[r²SCAN+rVV10] NbTaGe2As6 (C2/m): heat of formation = -0.31 eV/atom
[r2SCAN] Fe4Rh3Ir9 (Pm-3m): maximum local moment m_max = 3.25 μ_B, magnetization = 0.00 T, magnitude of the spin polarization at the Fermi level = 0.00 %, FM stabilisation energy against the most favourable competing order = -40 meV per magnetic atom
[r2SCAN] NaAuHfO3 (C2/m): D_calc = 8.51 g/cm^3, signed distance to the hull of all other phases (positive above) = 86 meV/atom, energy of cohesion = 5.56 eV/atom
[r2SCAN] Cu2SrBaS3 (Pnma): D_calc = 4.76 g/cm^3, signed distance to the hull of all other phases (positive above) = 48 meV/atom, energy of cohesion = 4.39 eV/atom
[r2SCAN] cubic perovskite BaMoO3 (Pm-3m): heat of formation = -2.64 eV/atom; vs measured: formation enthalpy -1234 kJ/mol
[r²SCAN+rVV10] BiInNb3 (I4mm): atomic volume = 19.9 Å³/atom
[r2SCAN] ZrOS (Pnma): heat of formation = -2.67 eV/atom
[r2SCAN] Nb5N4 (P31m): magnetic moment per atom = 0.00 Bohr magnetons per atom
[r2SCAN] Ru2SrTe5 (P-1): magnetic moment per atom = 0.00 Bohr magnetons per atom
[r²SCAN+U+rVV10] Al2CuO4 (P42/mcm) (remark: not an altermagnet, but too close in energy to one to be ranked): degree of spin polarisation of a current flowing in the best direction = 0.00 %, maximum altermagnetic splitting ΔE_max = 0.00 eV, mean altermagnetic spin-splitting energy ⟨ΔE⟩ = 0.000 eV
[r²SCAN+U+rVV10] CrSnF7 (P21): D_calc = 4.69 g/cm^3, signed distance to the hull of all other phases (positive above) = 27 meV/atom
[r²SCAN+U+rVV10] SnZrNiO6 (Pna21): calculated direct gap Eg^dir = 1.36 eV
[r²SCAN+rVV10] Bi3Ni3Ti2 (C2/m): atomic volume = 19.5 Å³/atom
[r²SCAN+U] Mo2O5 (Pnna): heat of formation = -1.90 eV/atom
[r2SCAN] VRuAs (P-62m): heat of formation = -0.43 eV/atom
[PBE0] RbLiCl2 (P3121): electrochemical window width versus lithium = 3.91 V
[RPBE] Hf2MnIn (P4/mmm), compare: mixture: volume calculated with the RPBE functional = 19.50 Å³/atom, RPBE enthalpy of formation ΔHf at 0 K = -0.147 eV/atom, maximum atomic moment m_max at the RPBE level = 0.00 μ_B
[r2SCAN] Sc2SrO2 (P4/mmm): D_calc = 3.13 g/cm^3, signed distance to the hull of all other phases (positive above) = 167 meV/atom, energy of cohesion = 5.51 eV/atom, density of states at the Fermi level = 0.33 per eV per atom
[r2SCAN] Y2SrBaS5 (Pnma): magnetic moment per atom = 0.00 Bohr magnetons per atom
[derived from DFT (r²SCAN)] Na2Hg2O4 (P-1): band gap of the r2SCAN starting point for G0W0 = 0.56 eV
[r2SCAN] AlCaSrAsO6 (Cm), (31-2) surface plane: surface energy = 1.28 J m⁻²
[r2SCAN] SrCo2Rh3 (P6/mmm): heat of formation = -0.03 eV/atom
[DD-r²SCANH with spin-orbit coupling] β-Lu2Si2O7: DD-r2SCANH minimum direct gap minus fundamental gap = 0.00 eV
[r2SCAN] Al2Ga4Au3 (P-3m1): magnetic moment per atom = 0.00 Bohr magnetons per atom